* Co₆₅Ta₃₅ in the amorphous state, melt-quenched, begun with parallel moments: GGA-PBEsol (remark: from only two cells; a learned potential made the glass) shortest distance from Ta to the nearest Ta 2.78 Å, shortest distance from Ta to the nearest Co 2.27 Å, shortest distance from Co to the nearest Co 2.18 Å